HSE06 gives an O vacancy with added NH near the interface of monoclinic HfO2(001) on amorphous SiO2 (0.7 Å into the monoclinic HfO2 from interface 1) (remark: one site in one model; the passivant doesn't stay bonded at the defect) a total spin moment in charge state +3 of 1 Bohr magnetons and a largest Hirshfeld-projected spin on any one atom, an N atom, charge state +3 of 0.59 Bohr magnetons.

HSE06 predicts that C_O+F near the a-SiO2/a-InGaZnO4 interface (model 2) (in the amorphous InGaZnO4, 1.9 Å away from interface 1) (remark: one site in one model; its depth differs with its charge) has a total spin moment in charge state +2 of 1 Bohr magnetons and a largest Hirshfeld-projected spin on any one atom, an C atom, charge state +2 of 0.34 Bohr magnetons.